{"formula": "β-LiFePO₄", "xc": "r²SCAN", "lattice constant a [angstrom]": 5.600, "b-axis lattice constant [angstrom]": 8.216, "c [angstrom]": 6.128}
{"formula": "Co2AgCu4", "sg": "R3m", "xc": "r²SCAN", "lattice constant a [angstrom]": 2.576, "c [angstrom]": 44.90}
{"formula": "ordered Zr₀.₆₂₅Ti₀.₃₇₅N", "sg": "P2/m", "xc": "r²SCAN", "lattice constant a [angstrom]": 5.473, "b-axis lattice constant [angstrom]": 3.159, "c [angstrom]": 10.45}
{"formula": "SnGe₂Si₄", "sg": "P1", "xc": "r²SCAN", "lattice constant a [angstrom]": 3.980, "b-axis lattice constant [angstrom]": 6.924, "c [angstrom]": 12.04}
{"formula": "Rh5Co7", "sg": "P3m1", "case": "Ir substituting for Co (site 1 of 7), 14.3% Ir", "xc": "r²SCAN", "lattice constant a [angstrom]": 2.637, "c [angstrom]": 25.05, "mean dopant–neighbour distance over the 12 closest atoms [angstrom]": 2.680, "relative variation of the volume per atom [%]": 2.229}
{"formula": "orthorhombic Ba₂SiO₄", "case": "Bi_Si center, 1 in every 4 substituted", "xc": "HSE", "lattice constant a [angstrom]": 7.511, "b-axis lattice constant [angstrom]": 6.054, "c [angstrom]": 10.45, "mean dopant–neighbour distance over the 4 closest atoms [angstrom]": 2.075, "relative variation of the volume per atom [%]": 5.835}
{"formula": "K2NiF4-type Ba₂ZrO₄", "case": "C_O center (next to 2 Zr), 1 in every 20 substituted", "xc": "r²SCAN", "lattice constant a [angstrom]": 4.237, "c [angstrom]": 13.43, "mean dopant–neighbour distance over the 2 closest atoms [angstrom]": 2.272, "relative variation of the volume per atom [%]": 1.677}
{"formula": "Sr₂RuPt₃Ge₄", "sg": "P-4m2", "xc": "r²SCAN", "lattice constant a [angstrom]": 4.306, "c [angstrom]": 10.41}
{"formula": "In₄Al₂P₃As₃", "sg": "R3", "case": "Sn_Al center (site 2 of 2), 1 in every 4 substituted", "xc": "r²SCAN", "lattice constant a [angstrom]": 7.232, "c [angstrom]": 20.48, "mean dopant–neighbour distance over the 4 closest atoms [angstrom]": 2.679, "relative variation of the volume per atom [%]": 2.715}
{"formula": "TaW3SSe7", "sg": "Cm", "case": "Te substituting for Se (site 4 of 7), 14.3% Te", "xc": "r²SCAN+D3(BJ)", "lattice constant a [angstrom]": 26.71, "b-axis lattice constant [angstrom]": 3.348, "c [angstrom]": 5.805, "mean dopant–neighbour distance over the 3 closest atoms [angstrom]": 2.710, "relative variation of the volume per atom [%]": 2.902}
{"formula": "LiTiFePt", "sg": "F-43m", "xc": "GGA-PBEsol", "lattice constant a [angstrom]": 5.907, "density [g/cm³]": 9.854, "avg. NN distance rNN [angstrom]": 2.558, "shortest nearest-neighbor distance [angstrom]": 2.558}
{"formula": "Ti₂IrCo", "sg": "R-3m", "xc": "r²SCAN", "lattice constant a [angstrom]": 4.319, "c [angstrom]": 10.58}